Formula & Method & Interface energy [J/m²] \\
\hline
interface between VB2 and SiGe(001) & r2SCAN meta-GGA & 1.80 \\
PtZn on ZnO(000-1) & r2SCAN meta-GGA & 1.39 \\
interface between K and AlSb(001) & r2SCAN meta-GGA & -0.67 \\
interface between RuSb and ZnO(10-10) & r2SCAN meta-GGA & 1.33 \\
interface between CoAl and ZnS(110) & r2SCAN meta-GGA & 1.09 \\
V3B2 on GaSb(001) & r2SCAN meta-GGA & 1.89 \\
interface between Ni2B and 4H-SiC(0001) & r2SCAN meta-GGA & 1.77 \\
TiSi on AlN(10-10) & r2SCAN meta-GGA & 1.96 \\